Simulation summary

| formula | case | functional | remark | ground-state Bader charge of Hf [e] | Bader charge of Hf with the core hole (hole charge included) [e] | increase in the adsorbate's Bader electron population with the core hole (an overestimate of the charge transfer) |
|---|---|---|---|---|---|---|
| hydroxylated monoclinic HfO2(-111), with 2.3 terminal OH and 2.3 bridging OH per nm² | Hf atom (bonded to 4 I, and to O of the surface) of intact adsorbed HfI4, coverage 0.76 per nm² | r²SCAN on r²SCAN+rVV10 geometries | at best metastable, as a reacted form is lower; a bond of the surface opens | 2.17 | 2.00 | 0.32 |